compound; system; functional; remark; surface stress σs parallel to the 7.47 Å side of the cell (+ tensile, − compressive) [N/m]; surface stress perpendicular to the 7.47 Å cell edge (tensile positive) [N/m]; magnitude of the surface shear stress along the 7.47 Å cell edge [N/m]
a free-standing (111) film of 5 cation layers cut from brookite (Pbca) TiO2; indexed on a 9.2 × 5.4 × 5.1 Å cell, bare; r2SCAN+rVV10; not checked against measurements; 0.74; -0.34; 0.22